DFT results

Zr_Si at the 30° Shockley partial in Si in Fd-3m, no. 227 (Burgers vector 1/6⟨112⟩, line along ⟨110⟩, glide plane (111), core structure: glide set, with its core atoms paired along the line, one defect per 15.4 Å of line) was studied in DFT (r2SCAN), where its Zr nearest-neighbour distance at the dislocation core (q = 0) equals 2.56 Å, its net atomic charge of Zr at the dislocation core from Löwdin population analysis, charge state 0 equals 0.53 e, its distance of the lowest-energy site from the dislocation core centre, charge state 0 equals 1.3 Å and its excess Voronoi volume, in the undecorated dislocation core, of the lowest-energy site for defect charge 0 equals 1.1 %.